CuAl4 [I4/mmm], (110) facet, 8.0 Å slab by r2SCAN+rVV10 (remark: doubtful: it includes the strain energy of another functional's geometry) => γ_surf 1.33 J/m2
Cs2RbInI4 [P2/m], S_I (next to 3 Cs, 1 In and 2 Rb), 1 out of 16 by MACE-MPA-0+D3(BJ) (machine-learned potential) => substitution energy 1.56 eV
CoPt3 [Pm-3m] by r2SCAN => N(E) within ~0.4 eV of EF 0.789 states/eV per atom, spin polarization near the Fermi level -18.09 %, largest atomic spin magnetic moment 2.271 μ_B; vs measured: ordered moment = 1.64 μB (Cu3Au type, for Co, atomically ordered)
Sc4GeTe4 [C2/m], (110) facet, 11.3 Å slab by PBEsol => ionization energy 4.39 eV
Ba2Zn2O2SeTe [P3m1] by r2SCAN => CBM effective mass 0.24 m₀
BiIn2Sb3Te9 [Cm], 2D sheet, 1 monolayer by r2SCAN+D3(BJ) => ionization energy 5.14 eV
Cd2Zn4STe5 [Cm] by HSE06 => a-axis length 22.64 Å, unit-cell parameter b 4.363 Å, c-axis length 7.556 Å, D_calc 5.455 g/cc, average nearest-neighbor distance 2.588 Å, cell angle beta (conventional cell) 109.4 degrees
PdNi7 [R-3m], Cu_Ni (site 3 of 4), x_Cu = 3.57% by PBEsol => N(E) within ~0.4 eV of EF 1.486 states/eV per atom, spin polarization near the Fermi level -64.29 %, total magnetization of the cell 18.23 μ_B, largest atomic spin magnetic moment 0.720 μ_B
Li2SnF6 [P4_2/mnm] by HSE06 => theoretical band-gap energy 7.67 eV
ordered NaBr0.75Cl0.25 [Pm-3m] by PBEsol => theoretical band-gap energy 4.25 eV
La2Rh2Au [Cmmm], (110) facet, 7.6 Å slab by r2SCAN+SOC => N(E) within ~0.2 eV of EF 0.558 states/eV per atom
Ca2CuN2 [I4/mmm], neutral Cu_Ca, 25-atom supercell, referenced to the pure elements by PBEsol => formation enthalpy 3.91 eV